| Formula | System | Method | Remark | Result |
|---|---|---|---|---|
| the aqueous cleavage of the Ge-O bond of Ge(OH)3-OSiH3 (a cluster model of SiGe's oxide) by HF2⁻ | 2 further explicit waters, etchant at 1 mol/L, associative path | ωB97M-V/SMD//B3LYP-D4 | this method missed its lab check | electronic energy of the entrance-channel complex relative to the separated-reactant asymptote -53.3 kJ/mol; ΔE‡_el (separated reactants → TS1, Ge-F bond formation) -45.9 kJ/mol; E_elec rel. to isolated reactants (INT, adduct) -59.5 kJ/mol; ΔE(TS2, Ge–O cleavage + H transfer) vs. separated reactants -31.9 kJ/mol; E_elec(PC) rel. to isolated reactants -84.1 kJ/mol |
| α-Ga2O3 (R-3c) doped with Ge on 1.56% of the Ga sites (6.5×10²⁰ cm⁻³) | periodic array of neutral dopants, at the undoped r2SCAN lattice, site symmetry 3 | r2SCAN | not checked against measurements | interatomic distance from Ge averaged over its first nearest neighbors (1NN) 1.926 Å; shortest bond length around Ge 1.868 Å; longest bond length around Ge 1.983 Å; distance of Ge from the ideal lattice position 0.07 Å; average nearest-neighbor distance of the replaced atom in the undoped crystal 1.999 Å |